Calculated properties

Calculations on Zn-site Cu at a perfect (undissociated) screw dislocation in ZnS (F-43m) (Burgers vector 1/2⟨110⟩, line along ⟨110⟩, core structure: shuffle set, in the middle of a six-membered ring, one defect per 15.2 Å of line) with DFT (r2SCAN) yield a nearest-neighbour distance of Cu in the bulk, charge state -1 of 2.30 angstrom and a q_Löwdin(Cu), bulk, defect charge -1 of 0.68 e.